First-principles data

Within r2SCAN meta-GGA, EuTiO3Cl (C2/m) is found to have a mean electron effective mass of 7.00 m_e.
TaCoIrAl (F-43m, #216) was studied in r2SCAN meta-GGA, where its bulk modulus equals 236 GPa.